DFT results

| formula | symmetry | case | method | ΔE_ads of undissociated N₂ at the RPBE level [eV] |
|---|---|---|---|---|
| RuIr7 | Fm-3m | (111) surface | RPBE | -0.30 |
| CoNiSi | Pnma | (210) surface | RPBE | -0.58 |
| Ni₂Co₂GdB(001) surface | Cmm2 | - | RPBE | -0.57 |
| Al₆Co₅(100) surface | Immm | - | RPBE | -0.75 |